Formula; System; Functional; Remark; Result
hydroxylated α-Al2O3(0001) slab with 15.3 bridging OH per nm² of surface; ordered monolayer of the aminosilane C16H21NSi (O-H* + R-SiMe2(NMe2) → O-SiMe2R* + HNMe2, R = biphenyl-4-yl); rev-vdW-DF2; "not checked against measurements; a small difference, which magnifies errors"; reaction energy ΔE_r per molecule inserted into the monolayer (from 2.04 to 2.56 molecules/nm², negative if downhill) 0.2 eV
α-quartz SiO2(0001) with 9.7 geminal silanols per nm²; ordered monolayer of the aminosilane C16H21NSi (O-H* + R-SiMe2(NMe2) → O-SiMe2R* + HNMe2, R = biphenyl-4-yl); r2SCAN+rVV10 on rev-vdW-DF2 geometries; "not checked against measurements; a small difference, which magnifies errors; at one density or more, includes a rearrangement of the surface"; "reaction energy ΔE_r per molecule inserted into the monolayer (from 1.95 to 2.44 molecules/nm², negative if downhill) -0.3 eV; reaction energy ΔE_r per molecule inserted into the monolayer (from 2.44 to 3.25 molecules/nm², negative if downhill) 1.0 eV"
amorphous HfO2 with 6.7×10¹⁴ OH/cm²; inhibitor layer of butanoic acid (bound by nPrCOOH + OH* → C4H7O2* + H2O), in-plane cell area 1.19 nm²; HSE06-D3(BJ)//r2SCAN+rVV10; "r2SCAN+rVV10 missed its lab check on layers' densities and losses; one patch of a glass that a learned potential made"; "reaction energy per added molecule from 0 to 0.8 per nm² -0.71 eV; reaction energy per added molecule from 0.8 to 1.7 per nm² -0.69 eV; reaction energy per added molecule from 1.7 to 2.5 per nm² -1.04 eV; reaction energy per added molecule from 2.5 to 3.3 per nm² -1.14 eV; reaction energy per added molecule from 3.3 to 4.2 per nm² -0.36 eV; reaction energy per added molecule from 4.2 to 5 per nm² -0.22 eV"